Computed values

In4AlAs3Sb2 (Cm), (010) surface, 8.7 Å film by DFT-PBEsol => EA 3.94 eV
tetragonal GaAlAuCuTa8 (P422) by vdW-DF2 => calculated VBM–CBM gap 0.00 eV
tetragonal La5PSb4 (I4/mmm) by PET-MAD-S 1.6 (machine-learned potential) => lowest optical phonon frequency at Γ (imaginary shown as negative) 37.44 cm^-1
RuRh4Al5 (P4/mmm) by BEEF-vdW (remark: doubtful: it includes the strain energy of another functional's geometry) => ΔHf -1.02 eV/atom
tetragonal MoTiC (I41md), tungsten dopant on a molybdenum site (WMo), 1 in 10 by DFT-PBEsol => density of states N(E) averaged over approximately EF ± 0.4 eV 0.650 states/eV per atom
tetragonal AlIn2As2Sb (100) (I-4m2), 4.3 Å film by r²SCAN+SOC => EA 3.59 eV
Be12Au (I4/mmm), Cd substituting for Au, 1 in 4 by r²SCAN-L (remark: doubtful: it includes the strain energy of another functional's geometry) => energy of substitution 1.11 eV
RbCuO2 (C2/c) by DFT (r2SCAN) => a 4.841 Å, b 11.88 Å, length of lattice vector c 5.407 Å
Sc4Al2As5Se (P1) by DFT (r2SCAN) => average volume per atom 20.1 Å^3/atom
tetragonal ZnCuY2As2O2 (P-4m2), silver dopant on a zinc site (AgZn), 1 in 4 by r²SCAN+SOC (remark: doubtful: it includes the strain energy of another functional's geometry) => energy of substitution 1.13 eV
cubic Zn6Ru (Fm-3m), copper dopant on a zinc site (CuZn), 1 in 24 by BEEF-vdW => density of states N(E) averaged over approximately EF ± 0.4 eV 0.337 states/eV per atom
triclinic Ga4In3Sb7 (P1), neutral gallium vacancy (VGa) (site 1 of 4), 28-atom cell by DFT (r2SCAN) => mean outward NN displacement Δr around the defect -0.302 Å, displacement d_max of the most displaced host atom 0.477 Å
tetragonal Mo2WTa (110) (P4/mmm), 6.7 Å film by hybrid DFT (HSE06) (remark: doubtful: it includes the strain energy of another functional's geometry) => surface energy γ 3.47 J/m²
monoclinic Sb6Se2Te7 (Cm), 2D form, 2 layers by HSEsol => calculated smallest direct gap 0.713 eV
orthorhombic MoYO3 (100) (Pnma), 5.9 Å film by DFT (r2SCAN) (remark: not the ground state; doubtful: the cell's symmetry or starting geometry may have kept it from a lower structure) => E_vac − E_VBM 3.98 eV
tetragonal TiCu2Li2S4 (001) (I-42m), 22.5 Å film by r²SCAN+rVV10 => EA 2.01 eV
tetragonal Pt5AlP (P4/mmm) by MACE-MPA-0 (machine-learned potential) => average volume per atom 15.2 Å^3/atom
VSnO2 (R-3m), In substituting for Sn, 1 in 7 by DFT-PBEsol (remark: doubtful) => net spin magnetization integrated over the cell 12.76 Bohr magnetons
orthorhombic gallium (010) (Cmcm), 8.0 Å film by MACE-MPA-0 (machine-learned potential) => surface energy γ 0.49 J/m²; vs measured: Ga (Cmce): mean surface energy 0.767 J/m² (283 to 293 K)
InSnO2 (C2/m) by PBEsol+SOC => density of states N(E) averaged over approximately EF ± 0.4 eV 0.139 states/eV per atom
tetragonal ZnCdS2 (100) (P-4m2), 17.7 Å film by DFT (LDA) => EA 4.32 eV
trigonal TiLi2N2 (P-3m1) by hybrid DFT (HSE06) => a 3.049 Å, length of lattice vector c 5.363 Å, density 3.451 g cm⁻³, mean nearest-neighbour distance 1.985 Å, shortest interatomic distance d_min 1.958 Å
monoclinic Al7GaSb8 (Cm), neutral interstitial oxygen (O_{i}), 32-atom cell, from the pure elements by DFT-PBEsol => E_form -1.84 eV
orthorhombic La4SOSe4 (Amm2) by Hartree-Fock => optical absorption threshold at 10 per micron 8.178 eV, reflectivity at 589 nm 12.81 %, refractive index at 589 nm 2.115, optical constant k at λ = 589 nm 0.000, refractive index at 193 nm 2.431, optical constant k at λ = 193 nm 0.000